According to ωB97M-V//ωB97X-D3(BJ), the gas-phase dissociation GaClBr⁻ → GaBr⁻ + Cl (remark: not checked against measurements) has a dissociation energy (T = 0 K) of 4.89 eV.